First-principles data

HSE06 run on (1 0 0) ordered In0.8Ga0.2As0.8Sb0.2 surface (space group I-4m2), 6.5 Å thick film finished: electron affinity (EA) = 4.38 eV
HSE06 run on (10-10) Cd5Te6Zn surface (space group P31m), 20.4 Å thick film finished: electron affinity (EA) = 3.76 eV
LDA run on Ga2Se5 (space group C2/m), 2D sheet, 2L finished: electron affinity (EA) = 4.22 eV
PBEsol run on (0 1 0) AuClTe2 surface (space group Cm), 8.0 Å thick film finished: electron affinity (EA) = 5.28 eV